First-principles data

Ga5As3S3 (Pmm2), at 600 K
functional: DFT (r2SCAN)
κ_L along a: 8.7 W m-1 K-1
lattice thermal conductivity κ_l in the b direction: 3.5 W m-1 K-1
c-axis lattice thermal conductivity: 5.7 W m-1 K-1

Y₂MnSnO₆ (R3), 600 K
functional: r2SCAN+U
phonon thermal conductivity: 3.7 W m-1 K-1
κ_L (isotopically pure): 3.7 W m-1 K-1
lattice thermal conductivity at a grain size of 100 nm: 2.8 W m-1 K-1
lattice contribution to the thermal diffusivity: 1.2 mm²/s
C_V/V: 2.97 MJ/(m³ K)
heat-capacity-weighted anharmonic linewidth-to-frequency ratio in percent: 4.3

ordered Mg₀.₅Cd₀.₅S (R3m), 300 K
functional: DFT (r2SCAN)
phonon thermal conductivity: 13 W m-1 K-1
κ_L (isotopically pure): 14 W m-1 K-1
lattice thermal conductivity at a grain size of 100 nm: 7.1 W m-1 K-1
lattice contribution to the thermal diffusivity: 8.4 mm²/s
C_V/V: 1.56 MJ/(m³ K)
heat-capacity-weighted anharmonic linewidth-to-frequency ratio in percent: 1.1

CoGa₂TiO₆ (R3), 600 K
functional: r2SCAN+U
κ_L along a: 3.7 W m-1 K-1
lattice thermal conductivity κ_l in the b direction: 3.7 W m-1 K-1
c-axis lattice thermal conductivity: 3.9 W m-1 K-1

Bi₂MnTiO₆ (R3), 300 K
functional: r2SCAN+U
phonon thermal conductivity: 2.3 W m-1 K-1
κ_L (isotopically pure): 2.3 W m-1 K-1
lattice thermal conductivity at a grain size of 100 nm: 1.9 W m-1 K-1
lattice contribution to the thermal diffusivity: 0.87 mm²/s
C_V/V: 2.59 MJ/(m³ K)
heat-capacity-weighted anharmonic linewidth-to-frequency ratio in percent: 6.0

YScO₂Se (P2₁/m), 600 K
functional: DFT (r2SCAN)
phonon thermal conductivity: 3.8 W m-1 K-1
κ_L (isotopically pure): 3.8 W m-1 K-1
lattice thermal conductivity at a grain size of 100 nm: 3.0 W m-1 K-1
lattice contribution to the thermal diffusivity: 1.7 mm²/s
C_V/V: 2.29 MJ/(m³ K)
heat-capacity-weighted anharmonic linewidth-to-frequency ratio in percent: 3.5

Mg2C3 (Pnnm), at 300 K
functional: DFT (r2SCAN)
phonon thermal conductivity: 29 W m-1 K-1
κ_L (isotopically pure): 31 W m-1 K-1
lattice thermal conductivity at a grain size of 100 nm: 17 W m-1 K-1
lattice contribution to the thermal diffusivity: 13 mm²/s
C_V/V: 2.21 MJ/(m³ K)
heat-capacity-weighted anharmonic linewidth-to-frequency ratio in percent: 0.79

LiVO₂(TeO₃) (P2₁2₁2₁), 300 K
functional: DFT (r2SCAN)
phonon thermal conductivity: 1.4 W m-1 K-1
κ_L (isotopically pure): 1.4 W m-1 K-1
lattice thermal conductivity at a grain size of 100 nm: 1.3 W m-1 K-1
lattice contribution to the thermal diffusivity: 0.59 mm²/s
C_V/V: 2.41 MJ/(m³ K)
heat-capacity-weighted anharmonic linewidth-to-frequency ratio in percent: 4.8

ordered CrSe₀.₅S₁.₅ (P3m1), 300 K
functional: r2SCAN+rVV10
phonon thermal conductivity: 36 W m-1 K-1
κ_L (isotopically pure): 38 W m-1 K-1
lattice thermal conductivity at a grain size of 100 nm: 18 W m-1 K-1
lattice contribution to the thermal diffusivity: 18 mm²/s
C_V/V: 2.03 MJ/(m³ K)
heat-capacity-weighted anharmonic linewidth-to-frequency ratio in percent: 0.40

ZrPO₄ (Cm), 300 K
functional: DFT (r2SCAN)
phonon thermal conductivity: 5.8 W m-1 K-1
κ_L (isotopically pure): 5.9 W m-1 K-1
lattice thermal conductivity at a grain size of 100 nm: 4.0 W m-1 K-1
lattice contribution to the thermal diffusivity: 2.8 mm²/s
C_V/V: 2.06 MJ/(m³ K)
heat-capacity-weighted anharmonic linewidth-to-frequency ratio in percent: 2.0

Sr₂FeScO₅ (Cmc2₁), 300 K
functional: r2SCAN+U
phonon thermal conductivity: 4.2 W m-1 K-1
κ_L (isotopically pure): 4.2 W m-1 K-1
lattice thermal conductivity at a grain size of 100 nm: 3.2 W m-1 K-1
lattice contribution to the thermal diffusivity: 1.7 mm²/s
C_V/V: 2.53 MJ/(m³ K)
heat-capacity-weighted anharmonic linewidth-to-frequency ratio in percent: 2.4

KV3O8 (P21/m), at 300 K
functional: DFT (r2SCAN)
κ_L along a: 2.6 W m-1 K-1
lattice thermal conductivity κ_l in the b direction: 1.7 W m-1 K-1
c-axis lattice thermal conductivity: 0.81 W m-1 K-1